Computed values

crystal, space group, case, theory, surface energy per unit area [J/m2]
monoclinic HfSe2I2, C2/m, (101) slab, r2SCAN+rVV10, 0.23